Calculated properties

With r2SCAN+rVV10//rev-vdW-DF2, we obtain for the reaction TiI* → Ti* + I* on Si-terminated C54-TiSi2(111) precovered with 8.8 Si per nm² (1.36 nm² cell) (remark: the same calculation in rev-vdW-DF2 missed its lab check on clean surfaces' barriers; no saddle was found on the path) a peak energy of the proposed reaction pathway with respect to the adsorbed reactant of 0.93 eV, a highest energy on the proposed pathway, referenced to products adsorbed on separate slabs of 0.22 eV and a ΔE_max of the proposed path (covered − clean surface, gas-phase reference) of -0.08 eV.